crystal & space group & functional & result \\
\hline
Pd$_{3}$Sb$_{4}$S$_{4}$ & R3 & r²SCAN+rVV10 & formation energy -0.36 eV per atom \\
Ba$_{2}$Nb$_{3}$VO$_{12}$ & P1 & r2SCAN & volume 13.6 Å³ per atom \\